First-principles data

a shorted capacitor of polar (Pca21) Hf0.5Zr0.5O2 (111) between Ru(0001) electrodes, 6 cation planes thick, ordered alloy, hcp Ru strained to fit the film, abrupt single-domain model, polarization counted from cubic fluorite, with 1/2 F added for each outermost cation at its top interface, polarized toward the top interface, at the interface that the polarization points toward
functional: r²SCAN+rVV10
remark: not checked against measurements; the film reconstructed here
areal density of Zr(film)–Ru(electrode) contacts: 17.7 per nm²
minimum d(Zr–Ru) across the interface (film Zr, electrode Ru): 3.03 Å
average Zr–Ru contact length (Zr in the film, Ru in the electrode): 3.54 Å
areal density of Hf(film)–Ru(electrode) contacts: 13.3 per nm²
minimum d(Hf–Ru) across the interface (film Hf, electrode Ru): 3.12 Å
average Hf–Ru contact length (Hf in the film, Ru in the electrode): 3.48 Å